Computed values

Compound & Space group & Case & Functional & Remark & Result \\
\hline
amorphous indium gallium oxide with an atomic In:Ga ratio of 2:1 & - & Ga atom (bonded to 5 O at 1.85 to 2.13 Å), quenched sample no. 4, free of defects & r2SCAN & such values missed their lab check; a learned potential made the glass & C_Q (e²qQ/h) of ⁷¹Ga -13.3 MHz; quadrupole asymmetry parameter η 0.77 \\
amorphous gallium zinc oxide with an atomic Ga:Zn ratio of 1:1 & - & O atom (bonded to 1 Ga and 2 Zn; 3.61 Å from the defect) at interstitial H (charge -1; as a hydroxyl; nearest metals Zn at 2.4 Å, Zn at 2.5 Å, Ga at 2.6 Å, Ga at 2.7 Å and Zn at 2.7 Å) & r2SCAN & such values missed their lab check; a learned potential made the glass; metals trap two of the electrons; includes a lasting rearrangement of the glass & C_Q(¹⁷O) 5.33 MHz; quadrupole asymmetry parameter η 0.27 \\
O diffusion along the Rh(111)/N-terminated TiN(111) coincidence interface & - & 16:13 surface unit cells, twist angle 13.9°, in-plane strain in TiN of -0.4% and -0.4% & r2SCAN & this method missed its lab check; an idealized interface; metastable, as the host can rebuild around the defect & energy of the O interstitial relative to the lowest-energy O configuration there 0.65 eV \\
cubic Y$_{2}$O$_{3}$ & - & substitutional Ni impurity at the Y site ($\mathrm{Ni_{Y}}$), at the Y site with 6 O neighbors (average distance 2.28 Å), spin moment 0 μB in the +1 charge state and 1 μB in the 0 charge state & r2SCAN & a lower electronic state was found; such values missed their lab check & full width at half maximum of the emission band at 0 K for electron capture at charge +1 0.52 eV \\
elementary step CoCl$_{2}$* → CoCl* + Cl* on CoAl(110) (Al/Co termination, CH$_{3}$CH(CH$_{2}$)CH$_{3}$ precoverage 3.3 nm⁻²) & - & 0.91 nm² of surface per periodic cell & optB88-vdW//rev-vdW-DF2 & the same calculation in rev-vdW-DF2 missed its lab check on clean surfaces' barriers; the saddle has no imaginary mode on a rigid slab; the barrier may be too low, as DFT didn't follow the whole path & forward barrier E$_{a}$,fwd, referenced to the adsorbed reactant 0.16 eV; activation energy of the reverse reaction from the separately adsorbed products 1.18 eV; E$_{TS}$ relative to the gas-phase reactant -2.86 eV \\
amorphous indium gallium oxide with an atomic In:Ga ratio of 3:1 & - & In atom (bonded to 5 O; to 6 O without the defect; 2.20 Å from the defect) at an O vacancy (charge 0; the missing O was bonded to 4 In; nearest metals In at 1.5 Å, In at 2.2 Å, In at 2.2 Å, In at 2.5 Å and In at 3.7 Å) & r2SCAN & not checked against measurements; a learned potential made the glass; with the core hole its sign may differ & initial-state In 1s binding energy relative to the average for indium in the defect-free film 0.44 eV; initial-state chemical shift of the In 1s XPS binding energy from the same atom's defect-free value 0.50 eV \\
W & #229 & randomly distributed substitutional Nb on W sites, 25.0 defects per 100 lattice sites & PBEsol & - & electronic density of states at the Fermi energy, N(E$_{F}$) 0.42 states/(eV atom) \\
amine-functionalized monoclinic HfO$_{2}$(001) (3.8 bridging NH$_{2}$ per nm², 3.8 bridging OH per nm²) & - & band of the wag of NH2 bonded to two Hf (mixed with the twist of NH2 bonded to two Hf; 2 modes per cell) at the reacting site before the step N-H* + MoO2Cl2 → N-MoO2Cl* + HCl, cell covering 1.1 square nanometres & r²SCAN+rVV10 & such values missed their lab check in r2SCAN+rVV10 & harmonic wavenumber of the lowest mode in the band 728 cm-1; position of the band's highest-lying mode in the harmonic approximation 732 cm-1 \\
AlSb & - & substitutional Mn impurity at the Al site ($\mathrm{Mn_{Al}}$), charge state -1, 5 unpaired electrons, free-carrier scattering neglected, defect concentration 1 × 10²⁰ cm⁻³ & PBEsol (partly with r²SCAN force constants) + T-matrix and Boltzmann transport & the same calculation in r2SCAN missed its lab check on dopants that give free carriers; the defect's scattering is probably a little low; leaves out scattering by the defect's spin or reorientation & κ$_{ph}$ at T = 200 K 34.3 W/mK; κ$_{ph}$ at T = 400 K 18.5 W/mK; κ$_{ph}$ at T = 600 K 12.5 W/mK \\
2H-MoSe$_{2}$ & #194 & substitutional Bi impurity at the Se site ($\mathrm{Bi_{Se}}$) & r²SCAN+rVV10 with HSE06 band edges & this method missed its lab check on levels & no-phonon line energy for electron trapping by the defect in charge state 0 1.08 eV; lattice reorganization energy λ (e⁻ capture, initial q = 0) 0.06 eV; full width at half maximum of the emission band at 300 K for electron capture at charge 0 0.13 eV \\
amorphous phase of Zr$_{2}$Al$_{2}$O$_{7}$ & - & one H2 molecule, at one cell's bottleneck, in a ring of 3 Al, 2 Zr and 5 O atoms, centred 1.17 Å from the nearest atom of the undisturbed glass, closest contact H to O 1.74 Å & transition-state theory on r²SCAN+rVV10 & not checked against measurements; a learned potential made the glass; bonds of the glass change; for the intact gas, which may also react with the glass; a lower path may be missing; uncertain by an order of magnitude or more; a real film may be far more permeable & cell-specific log10 permeability (mol/(m s Pa), dilute gas, T = 25 °C) -52.9; cell-specific log10 permeability (mol/(m s Pa), dilute gas, T = 200 °C) -38.4; cell-specific log10 permeability (mol/(m s Pa), dilute gas, T = 400 °C) -31.1 \\
alpha-Al2O3 & R-3c & Cl on O's site next to Ga on Al's site, charge -1, atom: Al with 5 O at 1.80 to 2.01 Å and 1 Cl at 2.16 Å, 2.2 Å from the defect & HSE06 ΔSCF on r²SCAN geometries & such values missed their lab check, which had only other elements & Al 2p BE shift vs. pristine crystal -0.63 eV \\
α-cristobalite SiO$_{2}$(101) surface with 4.9 single silanol groups per nm² & - & band of the Si-C stretch of CH3 bonded to Si (mixed with the skeletal bend at Si bonded to C, two N and O; one mode per cell) at the reacting site after the step O-H* + SiMe2(NMe2)2 → O-SiMe(NMe2)2* + CH4, cell covering 1.6 square nanometres & r²SCAN+rVV10 & the product may have lower forms & contrib. of named motion to band 52 % \\
CoCl2(10-14) with one added CoCl2 unit & - & ligand transfer Cl* + HCOOH → HCOO* + HCl, which hands HCOO to the added Co atom (originally bonded to 4 Cl), 1.49 nm² cell & rev-vdW-DF2//r²SCAN+rVV10 & r2SCAN+rVV10 missed its lab check on barriers; a lower path may exist; the saddle may be that of another motion & activation barrier relative to the adsorbed state 1.07 eV; energy of the transition state relative to the isolated reactants -0.04 eV; energy barrier of the back reaction from an intermediate 0.43 eV; overall activation energy with desorption included, taken as the largest climb from any state to a later one 1.28 eV \\
atomic C adsorbed on Mo(110) precovered with 10.7 F per nm² & - & 1.12 nm² cell & RPBE//rev-vdW-DF2 & the same calculation in rev-vdW-DF2 missed its lab check on clean surfaces; the layer has a lower arrangement that the search missed & formation energy referenced to gas-phase CH$_{4}$ and H$_{2}$ 1.43 eV; shift in adsorption energy vs. the clean surface (positive if weaker) 0.15 eV \\
bare Co(0001) surface & - & Cl atom (bonded to 3 Co of the surface; one of 3 alike) of reacted PCl3 (split into P (on Co) and 3 × Cl (on Co)), adsorbed at a surface density of 1.19 × 10¹⁴ per cm² & PBEsol ΔSCF on r²SCAN+rVV10 geometries & its lab check passed, but had no case like this; other products may be lower & E$_{B}$(Cl 2p3/2) (E$_{F}$ = 0, calibrated to one experimental line) 198.64 eV \\